CoLi8O6 in P6_3cm, #185
functional: r2SCAN+U
conduction-band density-of-states effective mass: 22 mₑ
effective density of states in the conduction band at room temperature: 2.6e+21 cm⁻³
energy separation to the next conduction band of the same spin: 0.00 eV
energy separation to the opposite-spin conduction band minimum: 3.71 eV
hole effective mass: 5.6 mₑ
hole DOS effective mass: 7.3 mₑ

C14H17N5O in P-1, #2
functional: r2SCAN+rVV10
conduction-band density-of-states effective mass: 10 mₑ
effective density of states in the conduction band at room temperature: 7.9e+20 cm⁻³
energy separation to the next conduction band: 0.05 eV
hole effective mass: 9.1 mₑ
hole DOS effective mass: 7.9 mₑ
effective density of states at the valence band edge at room temperature: 5.6e+20 cm⁻³

CsGaH3 in P-1, #2
functional: r2SCAN meta-GGA
conduction-band density-of-states effective mass: 0.79 mₑ
effective density of states in the conduction band at room temperature: 1.8e+19 cm⁻³
energy separation to the next conduction band: 0.66 eV
hole effective mass: 2.5 mₑ
hole DOS effective mass: 3.6 mₑ
effective density of states at the valence band edge at room temperature: 1.7e+20 cm⁻³

Ca2FeMgO12Si4 in C2, #5
functional: r2SCAN+U
conduction-band density-of-states effective mass: 3.6 mₑ
effective density of states in the conduction band at room temperature: 1.7e+20 cm⁻³
energy separation to the next conduction band of the same spin: 0.00 eV
hole DOS effective mass: 24 mₑ
effective density of states at the valence band edge at room temperature: 3e+21 cm⁻³
energy separation to the next valence band of the same spin: 1.37 eV

NaNb4O17P2Tl3 in Ama2, #40
functional: r2SCAN meta-GGA
conduction-band density-of-states effective mass: 1.5 mₑ
effective density of states in the conduction band at room temperature: 4.6e+19 cm⁻³
energy separation to the next conduction band: 0.06 eV
hole effective mass: 9.3 mₑ
hole DOS effective mass: 7.9 mₑ
effective density of states at the valence band edge at room temperature: 5.6e+20 cm⁻³

AlF5Mn in C2/c, #15
functional: r2SCAN+U
conduction-band density-of-states effective mass: 0.59 mₑ
effective density of states in the conduction band at room temperature: 1.1e+19 cm⁻³
energy separation to the next conduction band of the same spin: 0.81 eV
hole effective mass: 18 mₑ
hole DOS effective mass: 13 mₑ
effective density of states at the valence band edge at room temperature: 1.2e+21 cm⁻³

Br6CsMoNa in P312, #149
functional: r2SCAN+U+rVV10
conduction-band density-of-states effective mass: 1.5 mₑ
effective density of states in the conduction band at room temperature: 4.5e+19 cm⁻³
energy separation to the next conduction band of the same spin: 2.29 eV
energy separation to the opposite-spin conduction band minimum: 1.44 eV
hole effective mass: 4.6 mₑ
hole DOS effective mass: 4.6 mₑ

barium ditelluride in C2/c, #15
functional: r2SCAN+rVV10
conduction-band density-of-states effective mass: 0.41 mₑ
effective density of states in the conduction band at room temperature: 6.6e+18 cm⁻³
energy separation to the next conduction band: 0.23 eV
hole effective mass: 1.2 mₑ
hole DOS effective mass: 3.6 mₑ
effective density of states at the valence band edge at room temperature: 1.7e+20 cm⁻³